Calculated properties

Within DFT-HSE06, Al on Si's site with added H near the interface of nitrided SiO2 on the polar faces of 4H-SiC (interface 1 of nitrided SiO2 on Si-face 4H-SiC (0001), 5.8 Å into the 4H-SiC) (remark: one site in one model; not checked against measurements) is found to have a H binding energy, interstitial reference 4.9 Å into the 4H-SiC (positive = bound), p-type limit with EF at the 4H-SiC VBM of 0.65 eV, a binding energy of H (positive for bound) referenced to the H interstitial 4.9 Å deep in 4H-SiC, EF at midgap of 4H-SiC of 1.16 eV and an energy gained by moving H from an interstitial site 4.9 Å into 4H-SiC to the bound site, EF at the conduction-band edge of 4H-SiC of -0.60 eV.